formula, theory, work of separation [J/m²], shortest distance across [Å], contact potential [eV]
NdCd(100) (Pm-3m)/TiN(100) (Fm-3m), r2SCAN+rVV10, 1.71, 2.50, 0.113